Hf4Co2NiPt (space group #2), (2+2) SL; DFT (r2SCAN); mean distance from Pt to its 9 nearest neighbours: 2.745 Å